Computed values

When Mg2CdZnSe4 (I-4) (temperature: 300) is calculated with Boltzmann equation in r2SCAN, the mean lattice thermal conductivity in r2SCAN at 300 K is 7.2 W/(m K), the lattice thermal conductivity in its worst direction at 300 K by the Boltzmann equation in r2SCAN is 6.88 W/(m K), the ratio of the best direction's lattice thermal conductivity to the worst's at 300 K by the Boltzmann equation in r2SCAN is 1.08, the mean width of the phonons, as a share of their frequency, at 300 K by the Boltzmann equation in r2SCAN is 0.92 % and the share of the lattice thermal conductivity that is tunnelling between modes at 300 K by the Boltzmann equation in r2SCAN is 1.28 %.